Benchmark for Ag2S (Fm-3m)

Lattice constant a: calculated: GGA-PBE 6.24 Å; GGA-PBEsol 6.089 Å; DFT-LDA 6.019 Å | lab: 6.269 Å (high argentite, cubic)
Density: calculated: GGA-PBEsol 7.291 g/cm³; GGA-PBE 6.774 g/cm³; DFT-LDA 7.55 g/cm³ | lab: 6.68 g/cm³ (high-argentite, I, cubic, 873 K, X-ray density)